DFT results

HfIrCuAl in F-43m, Zr substituting for Hf, 1 in 8
functional: r2SCAN+SOC
N(E) within ~0.4 eV of EF: 0.539 states/eV per atom